DFT results

According to r2SCAN+rVV10, ScRbF₄ (space group P4/mmm) has a theoretical density of 3.23 g/cm^3 and a cohesive energy (E_coh) of 5.31 eV atom⁻¹.

At the r2SCAN meta-GGA level, Fe₂ZrP₂ (space group Pnma) (non-spin-polarized) shows an average volume per atom of 13 A^3/atom.

At the DFT (PBE) level, SnPt₅Co₂ (space group P4/mmm) shows a magnetization M of 0.7 μB per atom.

At the r2SCAN meta-GGA level, BeCuP (space group P4/nmm) shows an average volume per atom of 12 A^3/atom.

At the r2SCAN+rVV10 level, TaLiOF₄ (space group C2/c) shows a computed energy band gap of 5.0 eV.

At the r2SCAN meta-GGA level, NiPdGe (space group P-62m) shows a ΔHf of -0.4 eV atom⁻¹.

According to r2SCAN meta-GGA, Ir₃Cr (space group P6₃/mmc) (non-spin-polarized) has a ΔHf of -0.2 eV atom⁻¹.

At the diffusion Monte Carlo on cohesion (with LDA's fixed nodes, against r2SCAN+rVV10) level, Ca4SbPO (space group I4mm) shows a cohesive energy correction ΔE_coh from diffusion quantum Monte Carlo of -0.36 eV atom⁻¹.

At the HSE06+D3 level, AuAgS (space group Cmcm) shows a computed Eg (direct) of 1.63 eV, a theoretical density of 9.46 g/cm^3 and an energy relative to competing phases of 11 meV atom⁻¹. Experiment gives AuAgS (petrovskaite) a density of 9.44 g/cm³ (X-ray density).

According to r2SCAN meta-GGA, PtK₂Cl₄ (space group P4/mmm) has a magnetization M of 0.0 μB per atom.

According to HSE06 hybrid DFT, GeO₂ (space group R3) has a computed Eg (direct) of 5.84 eV and a theoretical density of 3.19 g/cm^3. Measurements on GeO2 (phase not stated) find a density of 4.228 g/cm³ (given as specific gravity). Measurements on GeO2 (rutile, P42/mnm) find a band gap of 4.68 eV.

According to HSE06 hybrid DFT, Mg5SiAs2 (space group I-4m2) has a computed energy band gap of 1.2 eV.

According to r2SCAN meta-GGA, Nb₂AcYO₈ (space group I4̄) has a theoretical density of 6.31 g/cm^3, an energy relative to competing phases of 36 meV atom⁻¹ and a cohesive energy (E_coh) of 7.01 eV atom⁻¹.

According to r2SCAN+U, Ga2V3O8 (space group C2/m) has a ΔHf of -2.4 eV atom⁻¹.

According to r2SCAN meta-GGA, K2LiLuF6 (space group Fm-3m) has a ΔHf of -3.6 eV atom⁻¹.

At the HSE06 hybrid DFT level, BaAg2TiSe4 (space group Ama2) shows a computed Eg (direct) of 2.15 eV.

At the DFT (PBE) level, cubic SnCa₂ (space group Fm3̄m) shows a theoretical density of 3.04 g/cm^3 and a cohesive energy (E_coh) of 2.95 eV atom⁻¹. When SnCa2 (Pnma) is measured, the density is 3.47 g/cm³ (single crystal, 273 K).

At the DD-r2SCANH with spin-orbit coupling level, TaCs₂OF₅ (space group I4mm) shows a computed energy band gap of 9.9 eV.

At the r2SCAN+rVV10 level, Ruddlesden-Popper ZrBa₂O₄ shows a theoretical density of 6.08 g/cm^3, an energy relative to competing phases of -8 meV atom⁻¹ and a cohesive energy (E_coh) of 6.57 eV atom⁻¹.

According to DFT (PBE), ZnSrGe (space group P6₃/mmc) has a magnetization M of 0.0 μB per atom.

At the DFT (PBE) level, Y2Cu5Be12 (space group R3m) shows a bulk modulus B0 of 113 GPa.

At the optB86b-vdW level, Au₃I₂Br (space group C2/m) shows a magnetization M of 0.0 μB per atom.

According to r2SCAN+rVV10, CuHgSeI (space group Pc) has an average volume per atom of 27 A^3/atom.

According to r2SCAN meta-GGA, Sc₄YN₅ (space group I4/mmm) has a ΔHf of -2.1 eV atom⁻¹.